DFT results

Sc2S3 (Fddd), (010) surface; r2SCAN meta-GGA; specific surface energy: 0.55 J m⁻²
CdSiSb2 (#122); r²SCAN+rVV10; atomic volume: 29.9 Å³ per atom
Ni4Sc4Ge7 (#139); r2SCAN meta-GGA; energy width of the hyperbolic regime: 0.00 eV; CIELAB chroma: 0.0; lightness index L*: 74; CIELAB a*: 0.00; b* value: 0.0; minimum plasma frequency over polarization directions: 2.14 eV
TbSF (#129); r2SCAN meta-GGA; shear elastic modulus: 63 GPa; Young's modulus: 160 GPa